Computed values

With MACE-MPA-0 (machine-learned potential), we obtain for Ag6Cu3AlIn2 (C2/m) a volume per atom of 16.9 Å³/atom.

Calculations on Mo substituting for Si (site 3 of 3) in open-framework Si (Si24) (Cmcm) (1 in 36) with LDA yield a net spin magnetic moment per cell of 2 μ_B and a maximum spin magnetic moment on a single atom of 1.698 μ_B.

Calculations on a (11-20)-oriented MoWCr2N4 surface (P-6m2) (7.0 Å thick film) with r²SCAN (remark: doubtful) yield a density of states within about 0.2 eV of the Fermi energy of 0.355 states/eV per atom, a spin polarisation in the vicinity of the Fermi level of 33.59 % and a maximum spin magnetic moment on a single atom of 2.926 μ_B.

With PET-MAD-S 1.6 (machine-learned potential), we obtain for Mo5Ag (C2/m) a bulk modulus B of 203 GPa.

Calculations on the (100) surface of Mg2HfO4 (C2/m) (10.6 Å film) with rev-vdW-DF2 yield an electron affinity χ of 2.56 eV.

Calculations on Ge7C (Imm2) with r²SCAN yield a lattice constant a of 3.821 Å, a lattice parameter b of 25.05 Å and a c-axis lattice parameter of 6.616 Å.

With r²SCAN, we obtain for the point defect v_C^{0} (site 2 of 4) in VHf6C7 (C2/m) (42 atoms per supercell) a density of states within about 0.4 eV of the Fermi energy of 0.209 states/eV per atom.

With HISS, we obtain for Ba2HgSbBi (Cmc21) a calculated smallest valence-to-conduction band gap at the same k-point of 0.395 eV.

With r²SCAN, we obtain for a (11-20)-oriented Zn2HgMgS4 surface (R3m) (5.9 Å thick film) a calculated smallest valence-to-conduction band gap at the same k-point of 2.543 eV.

With r²SCAN, we obtain for Ga substituting for Mg (6-fold site) in Mg2TiO4 (P4122) (1 in 8) a lattice constant a of 5.973 Å, a c-axis lattice parameter of 8.403 Å, an average distance from the dopant site to its 6 nearest neighbors of 2.011 Å and a change in average atomic volume of 0.097 %.

With TM, we obtain for the point defect O_i^{0} in Cd2SSe (R3m) (48-atom supercell, elemental reference states) (remark: doubtful: it includes the strain energy of another functional's geometry) an energy of formation of -0.13 eV.

Calculations on the point defect Hg_Zn in AlZnFe2 (I4/mmm) (1 of 9 replaced) with MS1 yield a density of states within about 0.4 eV of the Fermi energy of 0.436 states/eV per atom, a spin polarisation in the vicinity of the Fermi level of -30.24 %, a net spin magnetic moment per cell of 37.09 μ_B and a maximum spin magnetic moment on a single atom of 2.181 μ_B.

With WC, we obtain for NbTaSrBaO6 (F-43m) a density of states within about 0.4 eV of the Fermi energy of 0.260 states/eV per atom.

With HSE, we obtain for a (100)-oriented film of Au3Mn (≈8 Å thick, Au → Cu substitution at the outermost Au sites) a calculated bandgap energy of 0.00 eV.

With optB86b-vdW, we obtain for the point defect v_Mo^{0} in VMoSe4 (Pmma) (24 atoms per supercell) a density of states within about 0.4 eV of the Fermi energy of 0.575 states/eV per atom, a spin polarisation in the vicinity of the Fermi level of -1.75 %, a net spin magnetic moment per cell of 0.376 μ_B and a maximum spin magnetic moment on a single atom of 0.168 μ_B.

Calculations on a two-dimensional (2D) nanosheet of Ga3In3SSe5 (Cm) (2 ML) with r2SCAN+rVV10 yield a cleavage energy Ecl of 0.26 J m-2.